First-principles data

compound; symmetry; system; theory; remark; result
a-SiO2 (4.1 OH/nm²); -; "reaction O-H* + Zr(NMe2)4 → O-Zr(NMe2)3* + HNMe2 (Zr(NMe2)4 = tetrakis(dimethylamido)zirconium) at a full inhibitor layer of bis(dimethylamino)dimethylsilane (bound by SiMe2(NMe2)2 + H* → SiC4H12N* + C2H7N; 2.1 per nm²), less one molecule per cell,, 1.45 nm² supercell"; rev-vdW-DF2//r²SCAN+rVV10; "not checked against measurements; one patch of a glass that a learned potential made; the reference layer relaxed to a lower form; the slab has a lower form"; "reaction energy with the products still adsorbed, referenced to the separated reactants -1.82 eV; reaction energy from the separated reactants to the separated products -1.20 eV"
amorphous 1:3:2 indium-gallium-zinc oxide; -; Ga atom (bonded to 4 O at 1.83 to 1.88 Å) (the higher in coupling of 2 such), pristine structure from quench run 1; LAK on r²SCAN geometries; "such values missed their lab check; a learned potential made the glass"; ⁷¹Ga C_Q -14.8 MHz
Ti; P63/mmc; vacancy-mediated molybdenum diffusion, substitutional on the Ti site, paired with V_Ti; RPBE on r²SCAN geometries; not checked against measurements; binding energy of the solute–vacancy pair (positive values mean binding) 0.12 eV
rhombohedral LaAlO3; R-3c; Cu on Al's site, in its lowest form at each charge; HSE; "rough, as the host's stress is far from linear; not checked against measurements"; "rate of change with pressure of E_T − E_V for the (0/-1) level 32 meV/GPa; pressure dependence of the (0/-1) level depth below E_C, d(E_C − E_T)/dP -41 meV/GPa"